DFT results

## Mg3Pt (P63cm)
r2SCAN meta-GGA results
bulk modulus K: 76 GPa

## Y5Pt2In (I4/mcm)
r2SCAN meta-GGA results
bulk modulus K: 66 GPa

## NiAsF (P21)
r2SCAN meta-GGA results
bulk modulus K: 96 GPa

## MgPtSn intermetallic (F-43m)
r2SCAN meta-GGA results
bulk modulus K: 103 GPa

## Pt₂ZnGa₂ intermetallic (P-3m1)
r2SCAN meta-GGA results
bulk modulus K: 155 GPa

## Ba₂PdAg₂ intermetallic (C2/m)
r2SCAN meta-GGA results
bulk modulus K: 33 GPa

## Sc₄Rh₃Ir intermetallic (I4/mmm)
r2SCAN meta-GGA results
bulk modulus K: 158 GPa

## Hf₃Mn₂Pt intermetallic (P4/mmm)
r2SCAN meta-GGA results
bulk modulus K: 184 GPa

## CaMgAg₄In₂ intermetallic (R-3m)
r2SCAN meta-GGA results
bulk modulus K: 63 GPa

## Ca₃Cu₈Ag intermetallic (R3m)
r2SCAN meta-GGA results
bulk modulus K: 82 GPa

## CoFeP₂O₈ (P1)
r2SCAN+U results
bulk modulus K: 137 GPa

## titanium palladium gallium antimonide (Ti₂Pd₂GaSb) (I-42d)
r2SCAN meta-GGA results
bulk modulus K: 134 GPa

## Sm₂OS₂ (P2₁/c)
r2SCAN meta-GGA results
bulk modulus K: 93 GPa

## Hg7P6Br4 (P21/c)
r2SCAN meta-GGA results
bulk modulus K: 35 GPa

## silver gold fluoride (Ag₂AuF) (R3m)
r2SCAN meta-GGA results
bulk modulus K: 112 GPa

## Mn5GaSe8 (F-43m)
r2SCAN meta-GGA results
bulk modulus K: 64 GPa

## Ni2Ge3 (Pnma)
r2SCAN meta-GGA results
bulk modulus K: 123 GPa

## magnesium scandium molybdenum oxide (Mg₂ScMoO₆) (P1)
r2SCAN+U results
bulk modulus K: 169 GPa

## Fe₂YSiP (I4mm)
r2SCAN meta-GGA results
bulk modulus K: 118 GPa

## Gd₅Ge₃O (P6₃/mcm)
r2SCAN meta-GGA results
bulk modulus K: 85 GPa

## copper magnesium zinc selenide (CuMgZn₂Se₄) (I-42m)
r2SCAN meta-GGA results
bulk modulus K: 61 GPa

## C₂₀H₁₂FeN₈Pt (P-1)
r2SCAN+rVV10 results
bulk modulus K: 27 GPa

## Ag₄SF (P-1)
r2SCAN meta-GGA results
bulk modulus K: 68 GPa

## Sr₄Ba₂Sb₃F₂ (I4/mmm)
r2SCAN+rVV10 results
bulk modulus K: 40 GPa

## V₃As₂O₉ (P4bm)
r2SCAN+U+rVV10 results
bulk modulus K: 58 GPa

## magnesium nickel rhodium boride (MgNiRh₂B) (P4/mmm)
r2SCAN meta-GGA results
bulk modulus K: 184 GPa

## ZnCrTi(PO4)3 (R3c)
r2SCAN+U results
bulk modulus K: 150 GPa

## Hf₂PdAu₃ intermetallic (P4mm)
r2SCAN meta-GGA results
bulk modulus K: 176 GPa

## Y₄Ag₂ZnAl intermetallic (R-3m)
r2SCAN meta-GGA results
bulk modulus K: 69 GPa

## Fe₂Pd₈Zn intermetallic (C2/m)
r2SCAN meta-GGA results
bulk modulus K: 173 GPa

## Sr₃Ca₂P₃O₁₂F (P1)
r2SCAN meta-GGA results
bulk modulus K: 84 GPa

## LaPtCuIn₅ intermetallic (Imm2)
r2SCAN meta-GGA results
bulk modulus K: 79 GPa